C$_{10}$H$_{12}$N$_2$O$_4$Zn [No. 13] by r²SCAN+rVV10 => splitting of the top two valence bands 0.00 eV
KNaAg$_2$Se$_2$ [No. 164] by r²SCAN+rVV10 => splitting of the top two valence bands 0.00 eV
YSbSe$_3$ [No. 148] by r²SCAN+rVV10 => splitting of the top two valence bands 0.82 eV
Cs$_2$CaHg$_2$Se$_4$ [No. 12] by r²SCAN+rVV10 => splitting of the top two valence bands 0.00 eV